{"compound": "BiNbSrKO6", "space_group": "F-43m", "method": "GGA-PBEsol", "volume [Å³/atom]": 14.4}
{"compound": "WGeSi", "space_group": "Cm", "system": "+2% [010] uniaxial strain", "method": "r²SCAN", "longest distance from W to its first shell of neighbours [Å]": 2.711, "mean transverse strain [%]": -0.263}